Simulation summary

| Crystal | System | Functional | Remark | Result |
|---|---|---|---|---|
| a-InZnO (In:Zn = 5:1) | In atom (bonded to 5 O at 2.04 to 2.18 Å), melt-quench model no. 6, without defects | r²SCAN | such values missed their lab check, which had only other elements; a learned potential made the glass | quadrupole coupling C_Q of ¹¹⁵In -226 MHz; field-gradient asymmetry η 0.60 |
| amorphous In-Ga oxide (In:Ga = 1:1) | In atom (neighbours O at 2.15, 2.15, 2.16, 2.26, 2.30 and 2.37 Å; nearest metal Ga at 3.04 Å; 3.56 Å from the defect) at interstitial H (charge +1; as a hydroxyl; nearest metals Ga at 2.4 Å, Ga at 2.4 Å, In at 2.8 Å, In at 2.9 Å and Ga at 3.0 Å) | r²SCAN | such values missed their lab check, which had only other elements; a learned potential made the glass; includes a lasting rearrangement of the glass | quadrupole coupling C_Q of ¹¹⁵In 132 MHz; field-gradient asymmetry η 0.83 |
| amorphous InGaZnO_x (In/Ga/Zn molar ratio 3/2/1) | In atom (bonded to 6 O; 3.43 Å from the defect) at interstitial H (charge +1; as a hydroxyl; nearest metals Ga at 2.5 Å, In at 2.6 Å, Ga at 2.6 Å, In at 2.7 Å and In at 2.8 Å) | r²SCAN | such values missed their lab check, which had only other elements; a learned potential made the glass | quadrupole coupling C_Q of ¹¹⁵In 226 MHz; field-gradient asymmetry η 0.34 |
| amorphous InGaZnO_x (In/Ga/Zn molar ratio 10/1/1) | In atom (with a share of the trapped electrons; neighbours O at 2.19, 2.19, 2.20 and 2.24 Å; nearest metal In at 3.01 Å; 2.76 Å from the defect) at interstitial H (charge -1; as a hydroxyl; nearest metals Ga at 2.7 Å, Zn at 2.7 Å, In at 2.8 Å, In at 3.0 Å and In at 3.2 Å) | HSE06 on r2SCAN geometries | such values missed their lab check, which had only other elements; a learned potential made the glass; it may ionize in a larger cell; metals trap two of the electrons, and in HSE06 such forms are almost never as stable as charge +1; includes a lasting rearrangement of the glass | quadrupole coupling C_Q of ¹¹⁵In -189 MHz; field-gradient asymmetry η 0.51 |
| a-InGaO (In:Ga = 3:1) | In atom (bonded to 6 O; 3.39 Å from the defect) at an O vacancy holding two H (charge 0; as two H on metals; the missing O was bonded to 3 In and 1 Ga; nearest metals Ga at 2.1 Å, In at 2.2 Å, In at 2.2 Å, In at 2.3 Å and In at 3.6 Å) | LAK on r2SCAN geometries | such values missed their lab check, which had only other elements; a learned potential made the glass | quadrupole coupling C_Q of ¹¹⁵In 238 MHz |
| a-InGaO (In:Ga = 2:1) | In atom (bonded to 6 O at 2.13 to 2.24 Å), melt-quench model no. 5, without defects | r²SCAN | such values missed their lab check, which had only other elements; a learned potential made the glass | quadrupole coupling C_Q of ¹¹⁵In -153 MHz; field-gradient asymmetry η 0.27 |
| amorphous In₂O₃ | In atom (bonded to 4 O; 3.65 Å from the defect) at an O vacancy with one H 2.6 Å away (charge -1; as H on metal; the missing O was bonded to 4 In; the metals nearest to the vacant site are In at 1.8 Å, In at 2.1 Å, In at 2.3 Å, In at 3.0 Å and In at 3.9 Å) | LAK on r2SCAN geometries | such values missed their lab check, which had only other elements; a learned potential made the glass; it may ionize in a larger cell; metals trap two of the electrons, and in HSE06 such forms are almost never as stable as charge +1 | quadrupole coupling C_Q of ¹¹⁵In 381 MHz |
| a-InZnO (In:Zn = 1:3) | In atom (neighbours O at 2.07, 2.12 and 2.17 Å; H at 1.73 Å; nearest metal Zn at 3.23 Å; 1.73 Å from the defect) at an O vacancy holding one H (charge -1; as H on metal; the missing O was bonded to 3 In and 1 Zn; nearest metals Zn at 1.8 Å, In at 1.9 Å, Zn at 2.0 Å, In at 2.8 Å and In at 3.7 Å) | LAK on r2SCAN geometries | such values missed their lab check, which had only other elements; a learned potential made the glass; it may ionize in a larger cell; metals trap two of the electrons, and in HSE06 such forms are almost never as stable as charge +1; includes a lasting rearrangement of the glass | quadrupole coupling C_Q of ¹¹⁵In 462 MHz; field-gradient asymmetry η 0.82 |
| a-InGaO (In:Ga = 1:5) | In atom (bonded to 6 O; 2.81 Å from the defect) at interstitial H (charge -1; as H on metal; nearest metals Ga at 1.7 Å, In at 1.8 Å, Ga at 2.3 Å, In at 2.8 Å and Ga at 3.6 Å) | r²SCAN | such values missed their lab check, which had only other elements; a learned potential made the glass; usually not the lowest form at this charge | quadrupole coupling C_Q of ¹¹⁵In 238 MHz; field-gradient asymmetry η 0.46 |
| amorphous InGaZnO_x (In/Ga/Zn molar ratio 1/4/1) | In atom (bonded to 6 O at 2.11 to 2.48 Å), melt-quench model no. 7, without defects | r²SCAN | such values missed their lab check, which had only other elements; a learned potential made the glass | quadrupole coupling C_Q of ¹¹⁵In 203 MHz; field-gradient asymmetry η 0.23 |
| amorphous In-Ga-Zn oxide (In:Ga:Zn = 3:1:1) | In atom (bonded to 6 O at 2.08 to 2.52 Å), defect-free, quenched sample 8 | r²SCAN | such values missed their lab check, which had only other elements; a learned potential made the glass | quadrupole coupling C_Q of ¹¹⁵In 209 MHz; field-gradient asymmetry η 0.32 |
| a-InZnO (In:Zn = 2:1) | In atom (bonded to 5 O; to 6 O without the defect; 2.61 Å from the defect) at an O vacancy (charge +2; the missing O was bonded to 3 In and 1 Zn; nearest metals In at 2.3 Å, In at 2.3 Å, In at 2.6 Å, Zn at 2.7 Å and In at 3.3 Å) | LAK on r2SCAN geometries | such values missed their lab check, which had only other elements; a learned potential made the glass; includes a lasting rearrangement of the glass | quadrupole coupling C_Q of ¹¹⁵In 286 MHz |